{"formula": "BaCa(O2)2", "sg": "P-1, No. 2", "xc": "PBE0", "formation enthalpy [eV/atom]": -1.91}
{"formula": "SrMg2N2", "sg": "Pnma, No. 62", "xc": "hybrid DFT (HSE06)", "formation enthalpy [eV/atom]": -0.66}